Simulation summary

1. OsCoSn₄ in I422: PET-OMat-S (machine-learned potential) mean atomic volume 19.5 Å³ per atom